LAK run on Be11Al2Si11P24 (P1, no. 1), NSP calculation finished: V/N = 17 Å3/atom